DFT results

Task: estimate the DFT (PBEsol) result for Lu substituting for Hf in HfSi2C3 (Imm2) (1 in 9).
Answer: energy of substitution 1.2 eV

Task: estimate the hybrid DFT (HSE06) result for Hg replacing Ga (site 7 of 7) in Ga₇P₄As₃ (Cm, monoclinic) (1 out of 14).
Answer: energy of substitution 2.1 eV

Task: estimate the DFT (r2SCAN) result for Hf replacing Y in MgY₂Ni₉ (C2/m, monoclinic) (1 out of 6) (remark: doubtful: it includes the strain energy of another functional's geometry).
Answer: energy of substitution -0.2 eV

Q: What does r2SCAN+rVV10 give for Ga replacing Ni in NiC₄N₆ (Ni(dca)2) (P4₂/mnm, tetragonal) (1 out of 4)?
A: The energy of substitution is 0.3 eV.